DFT results

Compound, Space group, System, Functional, Remark, Result, measured
paratellurite (TeO2), -, -, PBEsol+D3(BJ), -, calculated largest energy gap near the Fermi level 2.819 eV; calculated HOMO-LUMO gap 2.819 eV, optical gap = 3.75 eV (α)
post-perovskite MgGeO3, Cmcm, "Mo substituting for Ge, 1 in 6", AK13, -, calculated HOMO-LUMO gap 0.784 eV, -
Zn2InSiAs4, Fmm2, -, DFT-r2SCAN, -, DOS near E_F (about ±0.4 eV) 0.383 states/eV per atom, -
V2PdCu, P4/mmm, "neutral Cu vacancy, 32-atom cell, from the pure elements", DFT (LDA), doubtful: it includes the strain energy of another functional's geometry, formation enthalpy 2.2 eV, -
Nb4W5, I4/mmm, "(100) surface, 14.4 Å film", r2SCAN+D3(BJ)-ATM, -, DOS near E_F (about ±0.2 eV) 0.736 states/eV per atom, -
tetragonal NbV4W5, P4/mmm, "(110) face, thickness t = 6.5 Å", r2SCAN+SOC, -, work function 4.8 eV, -
tetragonal CaAg2GaS4, I-42m, -, DFT-PBEsol, -, B_0 62 GPa, -
monoclinic Ga4SeS3Te2, Cm, -, DFT-PBEsol, -, average volume per atom 26 A^3/atom, -
tetragonal Tm2Pd2In, P4/mbm, "(100) face, thickness t = 3.8 Å", DFT-PBEsol, -, work function 3.0 eV, -
monoclinic LaZrTe3, C2/m, "substitutional titanium impurity at the zirconium site (TiZr), site fraction 1/6", r2SCAN+D3(BJ)-ATM, -, DOS near E_F (about ±0.4 eV) 0.357 states/eV per atom; spin polarization near E_F 12.32 %; total spin magnetic moment of the cell 0.744 Bohr magnetons; maximum site-projected spin moment 1.281 Bohr magnetons, -
Mg6Pd2Zn, P-3m1, "(11-20) surface, 6.9 Å film", DFT-PBEsol, -, calculated bandgap energy 0.0 eV, -
Tl2HgSnS4, C2, -, DFT-r2SCAN, doubtful, conduction-band effective mass 0.51 m_e, -
Co6Pd, I4/mmm, -, vdW-DF, -, DOS near E_F (about ±0.2 eV) 1.149 states/eV per atom; spin polarization near E_F -75.04 %; maximum site-projected spin moment 1.716 Bohr magnetons, -
rhombohedral FeCo3Ni, R3m, "substitutional ruthenium impurity at the iron site (RuFe), site fraction 1/7", DFT-PBEsol, -, lattice parameter a 2.461 angstrom; lattice parameter c 30.30 angstrom; average distance from the dopant site to its 12 nearest neighbors 2.496 angstrom; volumetric strain based on volume per atom 0.475 %, -
perovskite RbUO3, -, "substitutional thallium impurity at the rubidium site (TlRb), site fraction 1/7", DFT-HSE06, -, calculated HOMO-LUMO gap 3.340 eV; total spin magnetic moment of the cell 7 Bohr magnetons; maximum site-projected spin moment 0.879 Bohr magnetons, -
tetragonal CoPt3, I4/mmm, "(100) face, thickness t = 5.7 Å", DFT-PBEsol, -, surface energy per unit area 2.4 J/m², -
tetragonal MgSc6In, P4/mmm, "substitutional tantalum impurity at the scandium site (TaSc) (next to 2 In, 2 Mg and 8 Sc), site fraction 1/24", PET-MAD-S 1.6 (machine-learned potential), -, substitution energy 0.8 eV, -
tetragonal LaAg3Al, I4mm, "(100) face, thickness t = 4.3 Å", HSEsol, -, work function 3.7 eV, -
Ag4Zn5Al, P4/mmm, -, DFT-PBEsol, -, average volume per atom 15 A^3/atom, -
NaAuPbTe2, P-1, "Sr substituting for Pb, 1 in 6", r2SCAN+rVV10, -, substitution energy -3.0 eV, -
tetragonal Sc2ZrZn, P4/mmm, "neutral scandium-on-zirconium antisite defect (ScZr), 32-atom simulation cell", DFT-PBEsol, -, DOS near E_F (about ±0.4 eV) 1.042 states/eV per atom, -
tetragonal Au15AgIn4, P4/mmm, "neutral indium vacancy (VIn) (site 2 of 2), 40-atom simulation cell", AM05, -, DOS near E_F (about ±0.4 eV) 0.328 states/eV per atom, -
Ta5Mo3, P4/mmm, "(110) surface, 4.5 Å film", DFT-HSE06, doubtful: it includes the strain energy of another functional's geometry, surface energy per unit area 2.9 J/m², -
monoclinic Fr5Br2I3, C2/m, -, PET-MAD-S 1.6 (machine-learned potential), -, B_0 9 GPa, -
trigonal CoPt2Ni2Si4, P3m1, -, r2SCAN+rVV10, -, average volume per atom 14 A^3/atom, -
RuNiAl12, Amm2, "neutral H interstitial, 28-atom cell, from the pure elements", DFT (LDA), doubtful: it includes the strain energy of another functional's geometry, formation enthalpy 0.4 eV, -
tetragonal NbVNi12In2, I4/mmm, -, mBEEF, -, DOS near E_F (about ±0.4 eV) 0.583 states/eV per atom, -
tetragonal Zr5TaGe4, P4/m, "substitutional silicon impurity at the germanium site (SiGe), site fraction 1/12", PET-MAD-S 1.6 (machine-learned potential), -, substitution energy -0.2 eV, -
In2S3, Pbam, "sheet, 1 layer", r2SCAN+D3(BJ), doubtful, conduction-band effective mass 0.61 m_e, -
orthorhombic Bi3Sb5O4S8, Imm2, -, DFT (LDA), doubtful: it includes the strain energy of another functional's geometry, formation energy -0.8 eV atom⁻¹, -
monoclinic Cd3Hg2Zn2S7, Cm, "substitutional gallium impurity at the mercury site (GaHg) (site 1 of 2), site fraction 1/6", DFT-HSE06, -, calculated largest energy gap near the Fermi level 1.255 eV; calculated HOMO-LUMO gap 0.000 eV, -
cubic MgZrPdCu, F-43m, "(110) face, thickness t = 13.6 Å", DFT-PBEsol, -, DOS near E_F (about ±0.2 eV) 0.769 states/eV per atom, -